First-principles data

Ag2CuMgF6 (space group P21/c, monoclinic) / r2SCAN+U / number of 4d electrons per silver atom in filled states: 10 / occupied Ag 4d band center relative to the valence band maximum: -0.51 eV / number of 3d electrons per copper atom in filled states: 9.1 / occupied Cu 3d band center relative to the valence band maximum: -3.65 eV / number of 2p electrons per fluorine atom in filled states: 5.8 / occupied F 2p band center relative to the valence band maximum: -3.74 eV
Ca2Cu4Ga5 (space group Immm) / r2SCAN meta-GGA / number of 3d electrons per copper atom in filled states: 9.7 / normalized first moment of the occupied Cu 3d projected density of states about EF: -3.36 eV / number of 4s electrons per gallium atom in filled states: 1.2 / normalized first moment of the occupied Ga 4s projected density of states about EF: -6.73 eV / number of 4p electrons per gallium atom in filled states: 2.7 / normalized first moment of the occupied Ga 4p projected density of states about EF: -3.14 eV